DFT results

* aqueous cleavage of the Si-Si bond of SiH(OSiH3)(SiH3)-SiH3 (a cluster model of silicon's native oxide) by water, neat H₂O, 3 added explicit H₂O, associative route other than the lowest-lying one located: r2SCAN-D4/SMD//B3LYP-D4 (remark: this method missed its lab check) Gibbs energy barrier at 25 °C (largest rise from the reactants or any minimum reached first) 102.7 kJ/mol
* HF-facilitated reaction of water with Si(SiH3)(OH)2-SiH3 (a silicon cluster model) that breaks the Si–Si bond in aqueous solution, direct reaction in 1 M etchant without forming an adduct, 3 extra explicit solvent waters: DLPNO-CCSD(T)/CBS//B3LYP-D4 plus ωB97M-V/SMD solvation (remark: this method missed its lab check) Gibbs energy barrier at 25 °C (largest rise from the reactants or any minimum reached first) 112.9 kJ/mol, log10 of the Eyring rate per bond in s⁻¹ (25 °C, 1 mol/L of etchant) -7.0
* aqueous-phase scission of the silicon–nitrogen bond in Si(CH3)2(NH2)-NHSiH3 (a molecular model for SiCN) by HF, 3 additional explicit H₂O, etchant at 1 mol L⁻¹, alternative pathway (associative) rather than the lowest found: ωB97M-V/C-PCM//B3LYP-D4 (remark: this method missed its lab check; ωB97M-V's Si-N barriers are far below those from measured etch rates) Gibbs energy barrier at 25 °C (largest rise from the reactants or any minimum reached first) 82.5 kJ/mol
* aqueous Si(OH)2-Si + H2O reaction (Si–Si cleavage, (100)-like edge of the H-capped Si10 cage), 3 additional explicit water molecules, pure water, direct pathway without an adduct: ωB97M-V/C-PCM//B3LYP-D4 (remark: this method missed its lab check) Gibbs energy barrier at 25 °C (largest rise from the reactants or any minimum reached first) 75.6 kJ/mol, log10 of the Eyring rate per bond in s⁻¹ (25 °C, in pure water) -0.4
* the aqueous cleavage of the Sn-O bond of Sn(OH)3-OSn(OH)3 (a cluster model of SnO2) by HF, no further explicit waters, etchant at 1 mol/L, a path on which the metal first binds the new group: ωB97M-V/C-PCM//B3LYP-D4 (remark: this method missed its lab check; the metal has fewer neighbors than in many solids, so may react far more easily than its film; the metal may hold too few waters; ωB97M-V's barriers on metals are below measured ones; forms with a further bridge, which can be much lower, were left out) Gibbs energy barrier at 25 °C (largest rise from the reactants or any minimum reached first) 66.5 kJ/mol, log10 of the Eyring rate per bond in s⁻¹ (25 °C, 1 mol/L of etchant) 1.1
* aqueous acid attack by H3O⁺ on cluster-modeled TiO2 (Ti(OH)3-OTi(OH)3) with hydrolytic Ti-O bond rupture, hydrolysis reaction, 3 additional explicit waters, etchant concentration 1 mol/L: ωB97M-V/C-PCM//B3LYP-D4 (remark: this method missed its lab check; the metal has fewer neighbors than in many solids, so may react far more easily than its film; the metal may hold too few waters; ωB97M-V's barriers on metals are below measured ones; forms with a further bridge, which can be much lower, were left out) Gibbs energy barrier at 25 °C (largest rise from the reactants or any minimum reached first) 45.0 kJ/mol, log10 of the Eyring rate per bond in s⁻¹ (25 °C, 1 mol/L of etchant) 4.9
* the aqueous cleavage of the Si-N bond of Si(NH2)2(OH)-NH2 (a cluster model of silicon nitride) by HF with H3O⁺, 3 further explicit waters, etchant at 1 mol/L, its parts already together, an alternative to the lowest path found, associative path: LC-ωPBE-D3(BJ)/SMD//B3LYP-D4 (remark: this method missed its lab check; ωB97M-V's Si-N barriers are far below those from measured etch rates) Gibbs energy barrier at 25 °C (largest rise from the reactants or any minimum reached first) 61.4 kJ/mol
* reaction of the F⁻ anion with Sn(OH)3–OSn(OH)3 (model compound for SnO2) that cleaves the Sn–O linkage in water, no further explicit waters, etchant at 1 mol/L, a path on which the metal first binds the new group: r2SCAN-D4/SMD//B3LYP-D4 (remark: this method missed its lab check; the metal has fewer neighbors than in many solids, so may react far more easily than its film; the metal may hold too few waters; with so few waters the separated reactants lie too high, so the etchant seems too reactive; ωB97M-V's barriers on metals are below measured ones; forms with a further bridge, which can be much lower, were left out) Gibbs energy barrier at 25 °C (largest rise from the reactants or any minimum reached first) 104.6 kJ/mol, log10 of the Eyring rate per bond in s⁻¹ (25 °C, 1 mol/L of etchant) -5.5
* Nb–N hydrolysis step in wet etching of surface-oxidized niobium nitride by aqueous acid (H3O⁺ on the NbO(OH)2-NHNbO(OH)2 cluster), hydrolysis reaction, 3 additional explicit waters, etchant concentration 1 mol/L: LC-ωPBE-D3(BJ)/SMD//B3LYP-D4 (remark: this method missed its lab check; rough, as its top isn't a saddle; the metal has fewer neighbors than in many solids, so may react far more easily than its film; the metal may hold too few waters; ωB97M-V's barriers on metals are below measured ones; forms with a further bridge, which can be much lower, were left out) Gibbs energy barrier at 25 °C (largest rise from the reactants or any minimum reached first) 32.3 kJ/mol, log10 of the Eyring rate per bond in s⁻¹ (25 °C, 1 mol/L of etchant) 7.1
* aqueous cleavage of the Zn-O bond of Zn(OH)(H2O)2-OSn(OH)3 (a cluster model of an oxide of In, Ga, Zn or Sn, such as IGZO or ITO) by H2O2 (keeping its O-O bond), extra explicit H2O: 3, etchant: 1 mol/L, path: alternative to lowest found, mechanism: metal binds incoming group first: PBE0-D3(BJ)/SMD//B3LYP-D4 (remark: this method missed its lab check; rough, as a constrained structure stands in for a saddle; the metal has fewer neighbors than in many solids, so may react far more easily than its film; the metal may hold too few waters; ωB97M-V's barriers on metals are below measured ones; forms with a further bridge, which can be much lower, were left out) Gibbs energy barrier at 25 °C (largest rise from the reactants or any minimum reached first) 25.6 kJ/mol
* aqueous cleavage of the Si-O bond of Si(OH)2-O in the ring Si(OH)2O(Si(OH)2O) (a cluster model of strained SiO2) by H3PO4, 3 additional explicit water molecules, 1 M etchant, associative mechanism: ωB97M-V/C-PCM//B3LYP-D4 (remark: this method missed its lab check) Gibbs energy barrier at 25 °C (largest rise from the reactants or any minimum reached first) 18.4 kJ/mol, log10 of the Eyring rate per bond in s⁻¹ (25 °C, 1 mol/L of etchant) 9.6
* aqueous acid attack by H3O⁺ on cluster-modeled SiO2 (Si(OH)3-OSi(OH)F2) with hydrolytic Si-O bond rupture, 3 additional explicit water molecules, 1 M etchant, associative mechanism: ωB97M-V/SMD//B3LYP-D4 (remark: this method missed its lab check; probably too high, as the hydronium must stay beside the bond) Gibbs energy barrier at 25 °C (largest rise from the reactants or any minimum reached first) 85.8 kJ/mol, log10 of the Eyring rate per bond in s⁻¹ (25 °C, 1 mol/L of etchant) -2.2, log10 of the second-order Eyring rate constant per bond in L mol⁻¹ s⁻¹ (25 °C, dilute limit) -2.2
* aqueous cleavage of the Si-C bond of Si(OH)3-CH2SiH3 (a cluster model of SiC or SiCO) by OH⁻ with N(CH3)4⁺, 1 M pre-complexed etchant, +3 explicit H2O, associative route: ωB97M-V/SMD//B3LYP-D4 (remark: this method missed its lab check) Gibbs energy barrier at 25 °C (largest rise from the reactants or any minimum reached first) 104.4 kJ/mol, log10 of the Eyring rate per bond in s⁻¹ (25 °C, 1 mol/L of preassociated etchant) -5.5
* silicon–chlorine bond cleavage by HF in aqueous media on a halogen-etched silicon surface modeled as a Si(SiH3)3–Cl cluster, 3 additional explicit water molecules, 1 M etchant, associative mechanism: LC-ωPBE-D3(BJ)/SMD//B3LYP-D4 (remark: this method missed its lab check; rough, as its top isn't a saddle; a lower path may exist) Gibbs energy barrier at 25 °C (largest rise from the reactants or any minimum reached first) 67.9 kJ/mol, log10 of the Eyring rate per bond in s⁻¹ (25 °C, 1 mol/L of etchant) 0.9
* cleavage of the Si–O bond in Si(OH)3-OH by aqueous H2SO4, 1 M pre-complexed etchant, +3 explicit H2O, associative route: LC-ωPBE-D3(BJ)/SMD//B3LYP-D4 (remark: this method missed its lab check) Gibbs energy barrier at 25 °C (largest rise from the reactants or any minimum reached first) 52.8 kJ/mol, log10 of the Eyring rate per bond in s⁻¹ (25 °C, 1 mol/L of preassociated etchant) 3.5
* the aqueous oxidation of the Si-Si bond of Si(BH3⁻)(SiH3)(OH)-SiH3 (a cluster model of silicon with boron) by HO2⁻, 3 further explicit waters, etchant at 1 mol/L, an alternative to the lowest path found, one-step oxidation: ωB97M-V/C-PCM//B3LYP-D4 (remark: this method missed its lab check; continuum solvation is poor at so high a charge) Gibbs energy barrier at 25 °C (largest rise from the reactants or any minimum reached first) 62.6 kJ/mol
* aqueous-phase oxidation of GaCl2(H2O)-PH2 (a model cluster for GaP) with H2O2 at the Ga-P bond, with 3 more explicit water molecules and 1 mol dm⁻³ etchant, oxidation in more than one step, not the most favourable route found: r2SCAN-D4/SMD//B3LYP-D4 (remark: this method missed its lab check; the metal has fewer neighbors than in many solids, so may react far more easily than its film; the metal may hold too few waters; ωB97M-V's barriers on metals are below measured ones) Gibbs energy barrier at 25 °C (largest rise from the reactants or any minimum reached first) 45.9 kJ/mol
* the aqueous cleavage of the Ge-O bond of GeCl3-OGeH3 (a cluster model of GeO2) by water, 3 further explicit waters, in pure water, associative path: ωB97M-V/C-PCM//B3LYP-D4 (remark: this method missed its lab check; the vibrations don't confirm a saddle) Gibbs energy barrier at 25 °C (largest rise from the reactants or any minimum reached first) 38.8 kJ/mol, log10 of the Eyring rate per bond in s⁻¹ (25 °C, in pure water) 6.0
* wet-etch step in which aqueous OH⁻ breaks the Ge-O bond of the SiGe oxide model Ge(OH)3-OSiH3, 3 additional explicit water molecules, 1 M etchant, associative mechanism: PBE0-D3(BJ)/SMD//B3LYP-D4 (remark: this method missed its lab check) Gibbs energy barrier at 25 °C (largest rise from the reactants or any minimum reached first) 30.3 kJ/mol, log10 of the Eyring rate per bond in s⁻¹ (25 °C, 1 mol/L of etchant) 7.5
* scission of the B–O bond in the borosilicate glass model cluster B(OH)2-OSi(OH)3 by aqueous OH⁻, 3 additional explicit water molecules, 1 M etchant, associative mechanism: ωB97M-V/C-PCM//B3LYP-D4 (remark: this method missed its lab check) Gibbs energy barrier at 25 °C (largest rise from the reactants or any minimum reached first) 46.2 kJ/mol, log10 of the Eyring rate per bond in s⁻¹ (25 °C, 1 mol/L of etchant) 4.7
* Si-Si bond cleavage in Si(SiH3)2(OH)-SiH3 (a cluster model of silicon) by HF2⁻ in aqueous solution, 6 additional explicit H₂O, etchant at 1 mol L⁻¹, alternative pathway (associative) rather than the lowest found: ωB97M-V/C-PCM//B3LYP-D4 (remark: this method missed its lab check) Gibbs energy barrier at 25 °C (largest rise from the reactants or any minimum reached first) 82.8 kJ/mol
* aqueous cleavage of the Si-H bond of Si(SiH3)(NH2)(OH)-H (a cluster model of silicon with nitrogen) by F⁻, 3 additional explicit water molecules, 1 M etchant, associative mechanism: LC-ωPBE-D3(BJ)/SMD//B3LYP-D4 (remark: this method missed its lab check) Gibbs energy barrier at 25 °C (largest rise from the reactants or any minimum reached first) 74.7 kJ/mol, log10 of the Eyring rate per bond in s⁻¹ (25 °C, 1 mol/L of etchant) -0.3
* hydrolysis of the Si–O bond in the SiO2 cluster model SiF3-OSiF3 by H2O in aqueous solution, neat H₂O, associative path, 3 added explicit H₂O: ωB97M-V/C-PCM//B3LYP-D4 (remark: this method missed its lab check) Gibbs energy barrier at 25 °C (largest rise from the reactants or any minimum reached first, even off the path) 33.4 kJ/mol, log10 of the Eyring rate per bond in s⁻¹ (25 °C, in pure water) 6.9
* Ge–H bond cleavage by F⁻ in the germanium cluster model GeH(GeH3)2–H in aqueous solution, direct reaction in 1 M etchant without forming an adduct, 4 extra explicit solvent waters: ωB97M-V/SMD//B3LYP-D4 (remark: this method missed its lab check; ωB97M-V's barriers for Ge and SiGe are far above those from measured etch rates) Gibbs energy barrier at 25 °C (largest rise from the reactants or any minimum reached first) 170.9 kJ/mol, log10 of the Eyring rate per bond in s⁻¹ (25 °C, 1 mol/L of etchant) -17.2, log10 of the second-order Eyring rate constant per bond in L mol⁻¹ s⁻¹ (25 °C, dilute limit) -17.2
* reaction of the F⁻ anion with Si(OH)F2–OSiH3 (model compound for SiO2) that cleaves the Si–O linkage in water, 2 additional explicit H₂O, etchant at 1 mol L⁻¹, alternative pathway (associative) rather than the lowest found: ωB97M-V/SMD//B3LYP-D4 (remark: this method missed its lab check) Gibbs energy barrier at 25 °C (largest rise from the reactants or any minimum reached first) 74.5 kJ/mol
* aqueous acid attack by H3O⁺ on cluster-modeled V2O5 (VO(OH)2-OVO(OH)2) with hydrolytic V-O bond rupture, hydrolysis reaction, 3 additional explicit waters, etchant concentration 1 mol/L: LC-ωPBE-D3(BJ)/SMD//B3LYP-D4 (remark: this method missed its lab check; probably too high, as the hydronium must stay beside the bond; the metal has fewer neighbors than in many solids, so may react far more easily than its film; the metal may hold too few waters; ωB97M-V's barriers on metals are below measured ones; forms with a further bridge, which can be much lower, were left out) Gibbs energy barrier at 25 °C (largest rise from the reactants or any minimum reached first) 68.6 kJ/mol, log10 of the Eyring rate per bond in s⁻¹ (25 °C, 1 mol/L of etchant) 0.8
* aqueous cleavage of the Ge-Ge bond of GeH2(GeH3)-GeH3 (a cluster model of germanium) by HO2⁻ (keeping its O-O bond), 3 additional explicit H₂O, etchant at 1 mol L⁻¹, alternative pathway (associative) rather than the lowest found: r2SCAN-D4/SMD//B3LYP-D4 (remark: this method missed its lab check; rough, as a constrained structure stands in for a saddle; ωB97M-V's barriers for Ge and SiGe are far above those from measured etch rates) Gibbs energy barrier at 25 °C (largest rise from the reactants or any minimum reached first) 104.0 kJ/mol
* aqueous acid attack by H3O⁺ on cluster-modeled SiBN (Si(NH2)3-NHBH2) with hydrolytic Si-N bond rupture, 3 additional explicit H₂O, etchant at 1 mol L⁻¹, alternative pathway (associative) rather than the lowest found: PBE0-D3(BJ)/SMD//B3LYP-D4 (remark: this method missed its lab check; ωB97M-V's Si-N barriers are far below those from measured etch rates) Gibbs energy barrier at 25 °C (largest rise from the reactants or any minimum reached first) 121.2 kJ/mol
* the aqueous oxidation of the Ge-Si bond of GeH2(SiH3)-SiH3 (a cluster model of SiGe) by HO2⁻, 2 further explicit waters, etchant at 1 mol/L, multistep oxidation: PBE0-D3(BJ)/SMD//B3LYP-D4 (remark: this method missed its lab check; ωB97M-V's barriers for Ge and SiGe are far above those from measured etch rates) Gibbs energy barrier at 25 °C (largest rise from the reactants or any minimum reached first) 42.5 kJ/mol, log10 of the Eyring rate per bond in s⁻¹ (25 °C, 1 mol/L of etchant) 5.3
* aqueous oxidation of the Si-Si bond of SiH2-Si on an edge of a ten-atom cage cut from silicon and capped with H, as on a (100) face (a cluster model of silicon) by peracetic acid, concerted oxidation with 3 additional explicit waters, etchant concentration 1 mol L⁻¹: LC-ωPBE-D3(BJ)/SMD//B3LYP-D4 (remark: this method missed its lab check) Gibbs energy barrier at 25 °C (largest rise from the reactants or any minimum reached first) 142.0 kJ/mol, log10 of the Eyring rate per bond in s⁻¹ (25 °C, 1 mol/L of etchant) -12.1
* aqueous-phase scission of the silicon–nitrogen bond in Si(CH2SiH3)(OH)2-NHSiH3 (a molecular model for SiCN) by H3PO4, 3 additional explicit water molecules, 1 M etchant, associative mechanism: r2SCAN-D4/SMD//B3LYP-D4 (remark: this method missed its lab check; ωB97M-V's Si-N barriers are far below those from measured etch rates) Gibbs energy barrier at 25 °C (largest rise from the reactants or any minimum reached first) 35.6 kJ/mol, log10 of the Eyring rate per bond in s⁻¹ (25 °C, 1 mol/L of etchant) 6.6
* reaction of H3O⁺(aq) with the low-k SiOCH model cluster Si(OSiH3)(OH)2-CH3 that hydrolyzes the Si–C bond, extra explicit H2O: 3, etchant: 1 mol/L, mechanism: dissociative: PBE0-D3(BJ)/SMD//B3LYP-D4 (remark: this method missed its lab check; probably too high, as the hydronium must stay beside the bond) Gibbs energy barrier at 25 °C (largest rise from the reactants or any minimum reached first) 168.3 kJ/mol, log10 of the Eyring rate per bond in s⁻¹ (25 °C, 1 mol/L of etchant) -16.7